At the DFT (LDA) level, a (111) thin film of Ag (about 9 Å thick) shows a DOS within ~0.2 eV of EF of 0.306 states/eV per atom. At the DFT (PBE) level, Pt2CuAl6 in I4/mmm (remark: without LO-TO splitting) shows a top zone-centre optical mode of 302 cm-1. According to DFT (PBEsol), Sb4Se3Te3 in C2/m has an atomic volume of 29.4 Å³ per atom. At the PBE0@PBE level, hexagonal GaS shows a theoretical maximum gap around the Fermi energy of 3.000 eV and a theoretical gap between the highest occupied and lowest unoccupied levels of 3.000 eV. Experimentally, it has a band gap of 2.5 eV. At the DFT (PBE) level, a (001) slab of rock-salt AgCl (8.4 Å film) shows a valence band maximum below the vacuum level of 5.58 eV. In experiments on AgCl (Fm-3m), the ionisation energy is 6 eV (photoemission threshold). According to MACE-MPA-0 (machine-learned potential), a neutral Co-on-Ag antisite (next to 7 Ag, 3 Co and 2 Cu) in CoAg2Cu in Cm (24-atom cell, from the pure elements) has an E_f of 0.31 eV. According to DFT (PBEsol), a neutral missing Al atom (v_Al) (next to 12 Al) in CuAl3 in P-3m1 (36-atom cell, Cu-rich) has an E_f of 0.76 eV. According to DFT (PBEsol), the (001) surface of TiNbN2 in I41/amd (10.7 Å film) has a DOS within ~0.2 eV of EF of 0.491 states/eV per atom. At the DFT (PBE) level, Al4P2AsSb in Cm shows a minimum nearest-neighbour distance of 2.388 Å. According to WC, HfTiO4 in P4/nbm has an atomic volume of 10.3 Å³ per atom. At the PET-OMAD-S (machine-learned potential) level, a (11-20) slab of In3PAsSb in P3m1 (6.5 Å film) shows a surface energy σ of 0.51 J m⁻². At the DFT (PBE) level, the (110) surface of zinc-blende GaN in F-43m (6.4 Å film) shows a mean nearest-neighbour (NN) spacing of 1.906 Å, a z_max − z_min of the slab's atomic positions of 4.883 Å and a minimum nearest-neighbour distance of 1.865 Å. According to PBE0, NaSi2N3 in Cmc2_1 has a theoretical band gap Eg of 6.47 eV. At the DFT (PBE) level, a neutral missing Tl atom (v_Tl) in TlAlPAs in P3m1 (36-atom cell) (remark: doubtful) shows a total spin moment per cell of 0.001 μB and a largest local spin magnetic moment μ_spin of 0.000 μB. At the DFT (PBE) level, LaBi3Se4 in Pm-3m shows a DOS within ~0.4 eV of EF of 0.700 states/eV per atom, a C11 of 97.14 GPa, a C12 of 33.53 GPa, a C44 of -5.95 GPa and a largest normal-mode wavenumber at the simulation cell's Brillouin-zone center of 124.6 cm-1. At the DFT (PBEsol) level, W substituting for Mo (W_Mo) in tetragonal MoGe2 (under +1% of biaxial strain in the (001) plane, 1 in 9) shows an a-axis length of 3.332 Å, a lattice parameter c of 8.152 Å, an average of the 10 shortest interatomic distances from the doping site of 2.714 Å and an atomic volume change ΔΩ/Ω0 of 0.027 %. At the DFT (PBEsol) level, a neutral La-on-Fe antisite (La_Fe) in SrLaFe2O6 in R32 (40-atom cell, from the pure elements) (remark: doubtful) shows an E_f of -0.25 eV. At the PET-MAD-S 1.6 (machine-learned potential) level, a (010) slab of TaPtAl2 in Pmc2_1 (5.7 Å film) shows a surface energy σ of 2.36 J m⁻². At the r2SCAN+D4 level, Ga12SbTe8Se3 in P3 (far pair) (remark: doubtful: it includes the strain energy of another functional's geometry) shows a defect pairing energy (negative when pairing is favourable) of 0.023 eV. According to SevenNet-l3i5+D3(BJ) (machine-learned potential), La3YO4I4 in I4mm has a bulk modulus of 31 GPa. At the r2SCAN+D3(BJ) level, SnGe3Si2N8 in Pm shows a theoretical maximum gap around the Fermi energy of 2.713 eV and a theoretical gap between the highest occupied and lowest unoccupied levels of 2.713 eV. At the DFT (r2SCAN) level, a (100) slab of WMoSi4 in C2/m (15.8 Å film) (remark: doubtful: it includes the strain energy of another functional's geometry) shows a surface energy σ of 2.51 J m⁻². At the DFT (PBEsol) level, a (11-20) slab of VSiC2 in P3m1 (6.2 Å film) shows a vacuum work function of 4.41 eV. According to WC, Co substituting for Fe (Co_Fe) in full-Heusler TiFe2Sn (25% Co) (remark: doubtful: the average over energy may be far from the value at the Fermi level itself, and can even change the other way) has a spin polarisation in the vicinity of the Fermi level of 12.57 %. According to DFT (PBEsol), Si substituting for As (Si_As) in lautite (CuAsS) in Pnma (1 in 8) has a DOS within ~0.4 eV of EF of 0.189 states/eV per atom. According to MACE-MPA-0 (machine-learned potential), the (0001) surface of MgNi4S6 in R-3 (16.0 Å film) has a surface energy σ of 0.90 J m⁻². At the DFT (LDA) level, a neutral missing As atom (v_As) (next to 4 Sc and 2 Th) in ThSc3As4 in Pm-3m (32-atom cell) shows a DOS within ~0.4 eV of EF of 0.403 states/eV per atom. At the DFT (PBEsol) level, the (10-11) surface of GeSb2Se2Te2 in R-3m (10.6 Å film) shows an electron affinity χ of 4.47 eV. According to DFT (PBEsol), a (010) slab of CdZnSe2 in Pmc2_1 (14.4 Å film) has a surface energy σ of 0.34 J m⁻². At the PW91 level, a (001) thin film of ScAg2 (about 14 Å thick, with Au for the outermost Ag) shows a DOS within ~0.2 eV of EF of 0.726 states/eV per atom. At the MACE-MPA-0 (machine-learned potential) level, BaPbLaPO6 in F-43m (remark: doubtful: the cell and its end members may not have kept one structure) shows a ΔE_mix vs. Fm-3m Ba2LaPO6 and Fm-3m Pb2LaPO6 of -18.18 meV per atom. According to DFT (PBE), HfZrZn2 in Cmm2 has a DOS within ~0.4 eV of EF of 0.645 states/eV per atom.